1. orthorhombic Ba₂AgGa (Amm2, orthorhombic): r2SCAN density ρ 5.26 g/cc, ΔE vs. competing phases 55 meV per atom, cohesive energy 2.77 eV atom⁻¹, electronic density of states at the Fermi level N(EF) 0.72 per eV per atom
2. tetragonal ThMo₂Si₂C (P4/mmm, tetragonal): r2SCAN density ρ 8.51 g/cc, ΔE vs. competing phases -49 meV per atom, cohesive energy 6.24 eV atom⁻¹, electronic density of states at the Fermi level N(EF) 0.41 per eV per atom
3. PtTeSe (P3m1): optB86b-vdW density ρ 9.84 g/cc, ΔE vs. competing phases 7 meV per atom, electronic density of states at the Fermi level N(EF) 0.35 per eV per atom
4. cubic ScPd₃H (Pm3̄m, cubic): r2SCAN density ρ 9.32 g/cc, ΔE vs. competing phases 22 meV per atom, cohesive energy 4.44 eV atom⁻¹, electronic density of states at the Fermi level N(EF) 0.09 per eV per atom
5. tetragonal CsAuF₂ (P4/mmm, tetragonal): r2SCAN density ρ 6.14 g/cc, ΔE vs. competing phases 80 meV per atom, cohesive energy 3.32 eV atom⁻¹
6. α-ThSi2-type LaSi₂ (I4₁/amd, tetragonal): r2SCAN density ρ 4.93 g/cc, electronic density of states at the Fermi level N(EF) 0.42 per eV per atom [expt.: density 5 g/cm³ (tetragonal, ThSi2 type)]
7. trigonal Hg₃SiS₂F₆ (P3̄m1, trigonal): r2SCAN+rVV10 density ρ 6.59 g/cc, ΔE vs. competing phases 53 meV per atom, cohesive energy 3.53 eV atom⁻¹ [expt.: Hg3SiS2F6 (α, orthorhombic): density 6.57 g/cm³ (experimental density)]
8. LiPa3S8 (Amm2): r2SCAN+rVV10 density ρ 5.15 g/cc, ΔE vs. competing phases 103 meV per atom, cohesive energy 5.55 eV atom⁻¹